Crystal & Space group & Case & Method & Calculated energy band gap [eV] & expt. \\
\hline
monoclinic HfO$_{2}$(010) surface & - & thickness t = 10.4 Å & PBE0@PBE & 4.0 & bulk HfO2 (monoclinic, P21/c): band gap 6.0 eV (approximate) \\
Cd$_{4}$CsP$_{3}$(11-20) surface & R-3m & thickness t = 10.9 Å & PBE+D3(BJ) & 0.3 & - \\
Pt$_{5}$Pd$_{3}$Ge$_{4}$Si$_{4}$ & Cm & - & PBE & 0.0 & - \\
MoW$_{2}$S$_{3}$Se$_{3}$ & Cm & sheet, 2 layers thick & PBE+D3(BJ) & 1.2 & - \\
Sn2Ge2SeTe3 & Cm & (010) surface, 8.6 Å film & HSE06@PBE & 1.0 & - \\
Mg5Zn2O7 & C2/m & - & PBEsol & 2.7 & - \\
AlIn$_{2}$N$_{3}$(100) surface & Cmc2$_{1}$ & thickness t = 5.1 Å & PBE & 0.3 & - \\
cubic SrF$_{2}$ & Fm-3m & - & PBEsol & 6.8 & - \\